{"compound": "Ni2AsSb", "space_group": "P-6m2", "system": "at 8 GPa", "method": "PBE+D2", "mean atomic volume [Å³ per atom]": 14.8}